DFT results

## Am1 Bi3 Ce2 (P-3m1)
r2SCAN+rVV10 results
volume: 34.6 Å³ per atom

## Ba2 Cr1 Hf1 O6 (I4/mmm)
r2SCAN+U results
volume: 13.2 Å³ per atom

## In1 Ni2 Sc4 Si4 (C2/m)
r2SCAN meta-GGA results
volume: 16.5 Å³ per atom

## O12 V2 Y5 (C2/m)
r2SCAN+U results
volume: 12.7 Å³ per atom